compound, space group, case, method, remark, result
adsorbate-free Cu(111), -, "C atom (in C3H7Cl2Si; bonded to 3 H and C) of reacted Si(nPr)Cl3 (split into C3H7Cl2Si (on Cu) and Cl (on Cu)), 1.14 nm⁻² coverage", r2SCAN on r2SCAN+rVV10 geometries, other products may be lower, ground-state q_Bader(C) -0.03 e
cubic Ta, Im3̄m, H interstitial (Hᵢ), RPBE + defect scattering theory, -, dilute-limit defect resistivity per at.% 0.680 μΩ cm per at.%